First-principles data

W2GeAs3 (space group #115) by r²SCAN → net transport spin polarization along the majority-spin direction -8 %, minimum plasma frequency over all directions 2.56 eV, ωp (maximum over directions) 4.52 eV, resistivity–mean free path product 15.2 10⁻¹⁶ Ω m², resistivity times electron mean free path along the axis where the product is smallest 12.2 10⁻¹⁶ Ω m², ρ × λ (worst-case axis) 30.0 10⁻¹⁶ Ω m²
AgZrSc2 (space group #123) by r²SCAN → net transport spin polarization along the majority-spin direction 0.00 %, minimum plasma frequency over all directions 3.36 eV, ωp (maximum over directions) 4.23 eV, resistivity–mean free path product 11.9 10⁻¹⁶ Ω m², resistivity times electron mean free path along the axis where the product is smallest 10.6 10⁻¹⁶ Ω m², ρ × λ (worst-case axis) 16.0 10⁻¹⁶ Ω m²
Hf3LiSe6 (space group #162) by r2SCAN+rVV10 → net transport spin polarization along the majority-spin direction 0.00 %, vF (rms) 4.79 10⁵ m/s, minimum plasma frequency over all directions 0.94 eV, resistivity–mean free path product 32.8 10⁻¹⁶ Ω m², resistivity times electron mean free path along the axis where the product is smallest 22.9 10⁻¹⁶ Ω m², ρ × λ (worst-case axis) 241.6 10⁻¹⁶ Ω m²
GaIrTi6 (space group #200) by r²SCAN → net transport spin polarization along the majority-spin direction 21 %, minimum plasma frequency over all directions 2.55 eV, ωp (maximum over directions) 2.55 eV, resistivity–mean free path product 20.7 10⁻¹⁶ Ω m², resistivity times electron mean free path along the axis where the product is smallest 20.7 10⁻¹⁶ Ω m², ρ × λ (worst-case axis) 20.7 10⁻¹⁶ Ω m²
PdSc2Ge (space group #11) by r²SCAN → net transport spin polarization along the majority-spin direction 0.00 %, minimum plasma frequency over all directions 0.79 eV, ωp (maximum over directions) 2.71 eV, resistivity–mean free path product 70.0 10⁻¹⁶ Ω m², resistivity times electron mean free path along the axis where the product is smallest 34.5 10⁻¹⁶ Ω m², ρ × λ (worst-case axis) 189.8 10⁻¹⁶ Ω m²
NiCu2Zn (space group P4/mmm) by r²SCAN → net transport spin polarization along the majority-spin direction 0.00 %, minimum plasma frequency over all directions 4.53 eV, ωp (maximum over directions) 6.61 eV, resistivity–mean free path product 11.6 10⁻¹⁶ Ω m², resistivity times electron mean free path along the axis where the product is smallest 9.8 10⁻¹⁶ Ω m², ρ × λ (worst-case axis) 18.5 10⁻¹⁶ Ω m²
InCuMg4 (space group #15) by r²SCAN → net transport spin polarization along the majority-spin direction 0.00 %, minimum plasma frequency over all directions 4.96 eV, ωp (maximum over directions) 5.83 eV, resistivity–mean free path product 15.2 10⁻¹⁶ Ω m², resistivity times electron mean free path along the axis where the product is smallest 13.7 10⁻¹⁶ Ω m², ρ × λ (worst-case axis) 17.6 10⁻¹⁶ Ω m²
Al3Co7 (space group #123) by r²SCAN → net transport spin polarization along the majority-spin direction 47 %, minimum plasma frequency over all directions 3.36 eV, ωp (maximum over directions) 4.51 eV, resistivity–mean free path product 12.8 10⁻¹⁶ Ω m², resistivity times electron mean free path along the axis where the product is smallest 10.1 10⁻¹⁶ Ω m², ρ × λ (worst-case axis) 27.4 10⁻¹⁶ Ω m²
GaPd2Mg2 (space group #15) by r²SCAN → net transport spin polarization along the majority-spin direction 0.00 %, minimum plasma frequency over all directions 3.73 eV, ωp (maximum over directions) 6.27 eV, resistivity–mean free path product 17.1 10⁻¹⁶ Ω m², resistivity times electron mean free path along the axis where the product is smallest 10.7 10⁻¹⁶ Ω m², ρ × λ (worst-case axis) 25.0 10⁻¹⁶ Ω m²
Ga3CoY4 (space group #25) by r²SCAN → net transport spin polarization along the majority-spin direction 2 %, minimum plasma frequency over all directions 1.49 eV, ωp (maximum over directions) 3.20 eV, resistivity–mean free path product 23.9 10⁻¹⁶ Ω m², resistivity times electron mean free path along the axis where the product is smallest 16.7 10⁻¹⁶ Ω m², ρ × λ (worst-case axis) 64.0 10⁻¹⁶ Ω m²
SrNb5Se8 (space group C2/m) by r²SCAN → net transport spin polarization along the majority-spin direction 0.00 %, minimum plasma frequency over all directions 0.54 eV, ωp (maximum over directions) 2.97 eV, resistivity–mean free path product 59.4 10⁻¹⁶ Ω m², resistivity times electron mean free path along the axis where the product is smallest 21.7 10⁻¹⁶ Ω m², ρ × λ (worst-case axis) 571.0 10⁻¹⁶ Ω m²
Sb3Te2S2 (space group #12) by r2SCAN+rVV10 → net transport spin polarization along the majority-spin direction 0.00 %, vF (rms) 8.01 10⁵ m/s, minimum plasma frequency over all directions 1.50 eV, resistivity–mean free path product 30.3 10⁻¹⁶ Ω m², resistivity times electron mean free path along the axis where the product is smallest 16.3 10⁻¹⁶ Ω m², ρ × λ (worst-case axis) 128.7 10⁻¹⁶ Ω m²
Al3YGe3 (space group #194) by r²SCAN → net transport spin polarization along the majority-spin direction 0.00 %, minimum plasma frequency over all directions 1.95 eV, ωp (maximum over directions) 1.97 eV, resistivity–mean free path product 69.3 10⁻¹⁶ Ω m², resistivity times electron mean free path along the axis where the product is smallest 59.2 10⁻¹⁶ Ω m², ρ × λ (worst-case axis) 105.0 10⁻¹⁶ Ω m²
Zr2B (space group #166) by r²SCAN → net transport spin polarization along the majority-spin direction 0.00 %, minimum plasma frequency over all directions 2.46 eV, ωp (maximum over directions) 4.15 eV, resistivity–mean free path product 15.8 10⁻¹⁶ Ω m², resistivity times electron mean free path along the axis where the product is smallest 12.6 10⁻¹⁶ Ω m², ρ × λ (worst-case axis) 32.1 10⁻¹⁶ Ω m²
MoTa3 (space group #71) by r²SCAN → net transport spin polarization along the majority-spin direction 0.00 %, minimum plasma frequency over all directions 5.09 eV, ωp (maximum over directions) 7.66 eV, resistivity–mean free path product 7.1 10⁻¹⁶ Ω m², resistivity times electron mean free path along the axis where the product is smallest 5.0 10⁻¹⁶ Ω m², ρ × λ (worst-case axis) 10.9 10⁻¹⁶ Ω m²
BiPdSe (space group P213) by r2SCAN+rVV10 → net transport spin polarization along the majority-spin direction 0.00 %, vF (rms) 4.05 10⁵ m/s, minimum plasma frequency over all directions 2.90 eV, resistivity–mean free path product 27.0 10⁻¹⁶ Ω m², resistivity times electron mean free path along the axis where the product is smallest 27.0 10⁻¹⁶ Ω m², ρ × λ (worst-case axis) 27.0 10⁻¹⁶ Ω m²
NbFeB (space group P-62m) by r²SCAN → net transport spin polarization along the majority-spin direction -13 %, minimum plasma frequency over all directions 1.79 eV, ωp (maximum over directions) 2.89 eV, resistivity–mean free path product 26.0 10⁻¹⁶ Ω m², resistivity times electron mean free path along the axis where the product is smallest 16.7 10⁻¹⁶ Ω m², ρ × λ (worst-case axis) 36.0 10⁻¹⁶ Ω m²
shandite-type Tl2Pd3S2 by r2SCAN+rVV10 → net transport spin polarization along the majority-spin direction 0.00 %, vF (rms) 3.76 10⁵ m/s, minimum plasma frequency over all directions 2.76 eV, resistivity–mean free path product 24.9 10⁻¹⁶ Ω m², resistivity times electron mean free path along the axis where the product is smallest 23.9 10⁻¹⁶ Ω m², ρ × λ (worst-case axis) 25.4 10⁻¹⁶ Ω m²
GaTi4C3 MAX phase by r²SCAN → net transport spin polarization along the majority-spin direction 0.00 %, minimum plasma frequency over all directions 1.64 eV, ωp (maximum over directions) 3.66 eV, resistivity–mean free path product 23.3 10⁻¹⁶ Ω m², resistivity times electron mean free path along the axis where the product is smallest 17.2 10⁻¹⁶ Ω m², ρ × λ (worst-case axis) 76.9 10⁻¹⁶ Ω m²
Li3Ag (space group Pmmn) by r²SCAN → net transport spin polarization along the majority-spin direction 0.00 %, minimum plasma frequency over all directions 5.83 eV, ωp (maximum over directions) 6.08 eV, resistivity–mean free path product 11.9 10⁻¹⁶ Ω m², resistivity times electron mean free path along the axis where the product is smallest 11.7 10⁻¹⁶ Ω m², ρ × λ (worst-case axis) 12.2 10⁻¹⁶ Ω m²
Rb4BaF5 (space group I4/m) by r²SCAN → net transport spin polarization along the majority-spin direction 0.00 %, minimum plasma frequency over all directions 0.75 eV, ωp (maximum over directions) 2.05 eV, resistivity–mean free path product 107.1 10⁻¹⁶ Ω m², resistivity times electron mean free path along the axis where the product is smallest 46.4 10⁻¹⁶ Ω m², ρ × λ (worst-case axis) 309.9 10⁻¹⁶ Ω m²
Zr2PTe2 (space group #166) by r²SCAN → net transport spin polarization along the majority-spin direction 0.00 %, minimum plasma frequency over all directions 2.14 eV, ωp (maximum over directions) 4.26 eV, resistivity–mean free path product 22.6 10⁻¹⁶ Ω m², resistivity times electron mean free path along the axis where the product is smallest 16.9 10⁻¹⁶ Ω m², ρ × λ (worst-case axis) 68.6 10⁻¹⁶ Ω m²
HfTiC2 (space group R-3m) by r²SCAN → net transport spin polarization along the majority-spin direction 0.00 %, minimum plasma frequency over all directions 3.74 eV, ωp (maximum over directions) 3.89 eV, resistivity–mean free path product 25.1 10⁻¹⁶ Ω m², resistivity times electron mean free path along the axis where the product is smallest 23.4 10⁻¹⁶ Ω m², ρ × λ (worst-case axis) 26.0 10⁻¹⁶ Ω m²
Al2MgLi6 (space group #58) by r²SCAN → net transport spin polarization along the majority-spin direction 0.00 %, minimum plasma frequency over all directions 4.16 eV, ωp (maximum over directions) 5.79 eV, resistivity–mean free path product 14.7 10⁻¹⁶ Ω m², resistivity times electron mean free path along the axis where the product is smallest 11.5 10⁻¹⁶ Ω m², ρ × λ (worst-case axis) 18.1 10⁻¹⁶ Ω m²
Nb3Te (space group Pm-3n) by r²SCAN → net transport spin polarization along the majority-spin direction 0.00 %, minimum plasma frequency over all directions 4.61 eV, ωp (maximum over directions) 4.61 eV, resistivity–mean free path product 12.8 10⁻¹⁶ Ω m², resistivity times electron mean free path along the axis where the product is smallest 12.8 10⁻¹⁶ Ω m², ρ × λ (worst-case axis) 12.8 10⁻¹⁶ Ω m²
SnLiAs (space group #166) by r2SCAN+rVV10 → net transport spin polarization along the majority-spin direction 0.00 %, vF (rms) 2.53 10⁵ m/s, minimum plasma frequency over all directions 0.43 eV, resistivity–mean free path product 547.0 10⁻¹⁶ Ω m², resistivity times electron mean free path along the axis where the product is smallest 508.2 10⁻¹⁶ Ω m², ρ × λ (worst-case axis) 645.6 10⁻¹⁶ Ω m²
ZrBe2 (space group P6/mmm) by r²SCAN → net transport spin polarization along the majority-spin direction 0.00 %, minimum plasma frequency over all directions 4.42 eV, ωp (maximum over directions) 5.90 eV, resistivity–mean free path product 9.7 10⁻¹⁶ Ω m², resistivity times electron mean free path along the axis where the product is smallest 6.8 10⁻¹⁶ Ω m², ρ × λ (worst-case axis) 12.4 10⁻¹⁶ Ω m²
Ge4SbTe5 (space group Immm) by r2SCAN+rVV10 → net transport spin polarization along the majority-spin direction 0.00 %, vF (rms) 6.80 10⁵ m/s, minimum plasma frequency over all directions 4.21 eV, resistivity–mean free path product 20.1 10⁻¹⁶ Ω m², resistivity times electron mean free path along the axis where the product is smallest 18.9 10⁻¹⁶ Ω m², ρ × λ (worst-case axis) 22.2 10⁻¹⁶ Ω m²
Bi2Sr (space group #63) by r2SCAN+rVV10 → net transport spin polarization along the majority-spin direction 0.00 %, vF (rms) 9.18 10⁵ m/s, minimum plasma frequency over all directions 1.50 eV, resistivity–mean free path product 26.0 10⁻¹⁶ Ω m², resistivity times electron mean free path along the axis where the product is smallest 18.4 10⁻¹⁶ Ω m², ρ × λ (worst-case axis) 114.6 10⁻¹⁶ Ω m²
Ti3CN2 (space group #71) by r²SCAN → net transport spin polarization along the majority-spin direction 0.00 %, minimum plasma frequency over all directions 5.44 eV, ωp (maximum over directions) 6.94 eV, resistivity–mean free path product 8.3 10⁻¹⁶ Ω m², resistivity times electron mean free path along the axis where the product is smallest 7.2 10⁻¹⁶ Ω m², ρ × λ (worst-case axis) 10.2 10⁻¹⁶ Ω m²
ZrNb2C3 (space group Immm) by r²SCAN → net transport spin polarization along the majority-spin direction 0.00 %, minimum plasma frequency over all directions 5.53 eV, ωp (maximum over directions) 6.51 eV, resistivity–mean free path product 10.1 10⁻¹⁶ Ω m², resistivity times electron mean free path along the axis where the product is smallest 8.9 10⁻¹⁶ Ω m², ρ × λ (worst-case axis) 12.3 10⁻¹⁶ Ω m²
CsCl-type RhY by r2SCAN+rVV10 → net transport spin polarization along the majority-spin direction 0.00 %, vF (rms) 5.89 10⁵ m/s, minimum plasma frequency over all directions 4.55 eV, resistivity–mean free path product 14.9 10⁻¹⁶ Ω m², resistivity times electron mean free path along the axis where the product is smallest 14.9 10⁻¹⁶ Ω m², ρ × λ (worst-case axis) 14.9 10⁻¹⁶ Ω m²